Calculated properties

ScYSi2O7 [C2, No. 5] ((001) biaxial strain, ε = -0.5%) was studied in PET-OMAD-S (machine-learned potential), where its volume per atom equals 12.1 Å³ per atom.

Within DFT (PBE), NiAgPCl [R3m, No. 160] (in the AgNiPBr lattice) (remark: doubtful: the average over energy may be far from the value at the Fermi level itself, and can even change the other way) is found to have a N(E) within ~0.2 eV of E_F of 0.637 states/eV per atom.

Within DFT (PBEsol), ordered AlP0.5As0.5 [P-4m2, No. 115] (in the Ga2PAs lattice) (remark: without LO-TO splitting) is found to have a maximum zone-center phonon frequency (no LO-TO splitting) of 443 cm^-1.

Ti3SrBa2O9 [Cmmm, No. 65] ((001) plane strained biaxially by +2%, remaining dimensions unchanged) was studied in DFT (PBEsol), where its mean distance to the closest neighbouring atom equals 2.155 Å, its minimum distance from Ba to its nearest neighbors equals 2.816 Å and its distance from Ba to its farthest first-shell neighbor equals 2.886 Å.

AlIn3PAs3 [P3m1, No. 156] was studied in GFN1-xTB (tight binding) (remark: without LO-TO splitting), where its maximum zone-center phonon frequency (no LO-TO splitting) equals 401 cm^-1.

Within DFT (PBEsol), Co2RuSi3 [P4/mmm, No. 123] is found to have a volume per atom of 11.1 Å³ per atom.

Within HSE06@PBE, alpha-quartz GeO2 [P3221] (+1.2% biaxial strain in the (0001) plane) is found to have a calculated band-gap energy of 5.00 eV. When unstrained GeO2 (hexagonal, quartz type, P3121) is measured, the band gap is 6.6 eV.

Within DFT (PBEsol), GaIn3PAs3 [Pmm2, No. 25] is found to have a lattice constant a of 4.175 Å, a unit-cell edge length b of 8.405 Å, a cell length c of 5.931 Å, a ρ of 5.346 g/cm3 and a mean distance to the closest neighbouring atom of 2.515 Å.

awaruite (FeNi3) was studied in SCAN (remark: doubtful), where its ⟨v_F⟩ equals 3.909 10⁵ m/s.

AlSc4YN6 [C2, No. 5] was studied in SevenNet-l3i5 (machine-learned potential), where its formation energy per atom equals -1.69 eV atom⁻¹.

MgSO4 [I-4, No. 82] was studied in DFT (PBE), where its average electron effective mass equals 0.61 m0.

ZnCd2MgTe4 [Cm, No. 8] ((001) biaxial strain, ε = +1%) was studied in GLLB-SC, where its calculated minimum direct energy gap equals 1.784 eV.

Within MACE-MPA-0 (machine-learned potential), Al2Ga2N3P [Pm, No. 6] is found to have a volume per atom of 13.1 Å³ per atom.

LiInO [C2/m, No. 12] (under an applied pressure of 2 GPa) was studied in rev-vdW-DF2, where its N(E) within ~0.4 eV of E_F equals 0.136 states/eV per atom.

beta-GaS (+1.5% [1-100] uniaxial strain, lateral dimensions fixed) was studied in PET-OMAD-S+D3(BJ) (machine-learned potential), where its energy relative to the unstrained structure equals 1.732 meV atom⁻¹ and its uniaxial stress (tension positive) equals 1.760 GPa.

Within DFT-LDA, PbSn2Y [P4/mmm, No. 123] is found to have a volume per atom of 25.0 Å³ per atom.